HI* dissociation into H* and I* on CH2CHCH2-covered Ru(0001) (CH2CHCH2 coverage 2.9 nm⁻²), slab area 1.02 × 10⁻¹⁴ cm² per cell / r2SCAN+rVV10//rev-vdW-DF2 (remark: the same calculation in rev-vdW-DF2 missed its lab check on clean surfaces' barriers; the clean surface's value is doubtful) / energy of the transition state less that on the clean surface, both relative to the gas 0.22 eV
dissociation of adsorbed HCOOH into adsorbed HCO and adsorbed OH on Rh(111) bearing 1.9 acetylacetonate ligands per nm², 1.57 nm² cell, acac: acetylacetonate / RPBE//rev-vdW-DF2 (remark: the clean surface's value is doubtful; the clean surface's cell may differ in width) / energy of the transition state less that on the clean surface, both relative to the gas 0.04 eV